| formula | space group | system | functional | mean electron mass [m_e] |
|---|---|---|---|---|
| magnesium germanium nitride | R-3m | - | GLLB-SC | 0.46 |
| molybdenum trioxide | - | isolated sheet, +0.75% biaxial strain in its plane | LDA | 0.63 |